Simulation summary

Formula; Symmetry; Method; Remark; Cell volume per atom [A^3/atom]
InSbO4; I-4; MACE-MPA-0 (machine-learned potential); doubtful: it relaxed to a cell whose proportions differ from the given one's by over 8%; 22.4
AuNb; No. 51; GGA-PBEsol; -; 16.9
CuAgPd; No. 156; rMS-RPBEl; -; 14.6
Sr4Te2BrCl3; Cm; PET-MAD-S 1.6 (machine-learned potential); -; 32.9